HSE gives Ba2VN3 in Cmce, #64 a formation energy of -1.2 eV/atom.

LDA gives InTaO3 in C2/m, #12 a me* of 0.61 m_0.

GGA-PBEsol predicts that Fe2Ni in Cmcm, #63 has a magnetic moment of 1.8 μB/atom.

HISS gives ZrW2 in P63/mmc, #194 a near-Fermi-level density of states (DOS, window half-width ≈ 0.4 eV) of 0.346 states/eV per atom.

r2SCAN+D3(BJ)-ATM+SOC gives the (11-20) face of BaCaIrGa in R3m, #160 (t_film = 6.5 Å) a near-Fermi-level density of states (DOS, window half-width ≈ 0.2 eV) of 0.747 states/eV per atom.

mBEEF predicts that a W-on-Ge substitution (WGe) in MgGeO3 ilmenite (1 of 8 replaced) (remark: doubtful: it includes the strain energy of another functional's geometry) has a substitution energy E_sub of 1.8 eV.

BEEF-vdW gives the (100) face of Sc3Pd7 in C2/m, #12 (t_film = 14.1 Å) a near-Fermi-level density of states (DOS, window half-width ≈ 0.2 eV) of 0.385 states/eV per atom.

MACE-MPA-0 (machine-learned potential) predicts that PdNi5Te6Se2 in R3m, #160 has an arithmetic mean of the Voigt and Reuss shear moduli of 22.80 GPa, a Young's modulus (Voigt–Reuss–Hill average) of 62.20 GPa, a highest zone-center phonon frequency of the computed cell of 221.5 cm-1, a ΔH_mix relative to PdNi5Se8 (F-43m) and PdNi5Te8 (F-43m) of 9.929 meV atom⁻¹, a VRH Poisson's ratio of 0.364 and a longitudinal wave velocity of the polycrystalline aggregate of 3.821 km s⁻¹.

HSEsol predicts that a neutral B vacancy in TaMnB4 in P6/mmm (48-atom cell) (remark: doubtful) has a net spin magnetic moment per cell of 1.424 Bohr magnetons.

r2SCAN+SOC predicts that AuAg14Bi in Amm2, #38 has a near-Fermi-level density of states (DOS, window half-width ≈ 0.4 eV) of 0.284 states/eV per atom.

GGA-PBEsol gives the (110) surface of Nb5S2 in I4/mmm (7.1 Å film) a surface energy γ of 1.7 J/m^2.

GGA-PBEsol predicts that the (100) surface of BaSbO2Cl in Cmcm (5.8 Å film) has an ionisation energy of 6.1 eV.

GGA-PBEsol predicts that Sc2SnO2 in I4/mmm, #139 has a cell volume per atom of 17 Å³/atom.

vdW-DF-cx gives Pd4Ni5 in I4/mmm, #139 a magnetic moment of 0.5 μB/atom.

LDA predicts that a P-on-O substitution (PO) in fluorite AmO2 (1 of 16 replaced) (remark: doubtful) has a near-Fermi-level density of states (DOS, window half-width ≈ 0.4 eV) of 0.982 states/eV per atom and a degree of spin polarisation around EF of 98.53 %.

r2SCAN+SOC gives the (11-20) face of La2RhSe in R-3m, #166 (t_film = 6.2 Å) (remark: doubtful: it includes the strain energy of another functional's geometry) a surface energy γ of 1.1 J/m^2.

GGA-PBEsol gives Ag2MnSnS4 in I-42m, #121 a unit cell dimension a of 5.561 Å and a c lattice constant of 11.66 Å.

GGA-PBEsol gives the (110) face of Ga2Si2O7 in C2/m, #12 (t_film = 4.8 Å) a computed minimum direct energy gap of 2.851 eV.

r2SCAN-L gives the (110) face of In3Se4 in C2/m, #12 (t_film = 11.4 Å) (remark: doubtful: it includes the strain energy of another functional's geometry) a surface energy γ of 0.2 J/m^2.

PET-OMat-S (machine-learned potential) predicts that NbAu2Ag in P4/mmm, #123 has a bulk elastic modulus of 134 GPa.

GGA-PBEsol predicts that the (100) face of Ba3SiCl2 in Immm, #71 (t_film = 4.7 Å) has an ionisation energy of 2.1 eV.

r2SCAN+D3(BJ) gives Sc2O2ClBr in Pmm2, #25 (remark: doubtful) a reciprocal of the direction-averaged inverse hole effective mass of 1.717 m_0.

HSEsol predicts that the (0001) face of D019 Co3Pt (t_film = 4.1 Å) has a near-Fermi-level density of states (DOS, window half-width ≈ 0.2 eV) of 0.351 states/eV per atom, a degree of spin polarisation around EF of -40.75 % and a largest single-site spin moment (m_max) of 2.207 Bohr magnetons.

GGA-PBEsol gives GaAl7Sb2As6 in Pmm2, #25 a formation energy of -0.3 eV/atom.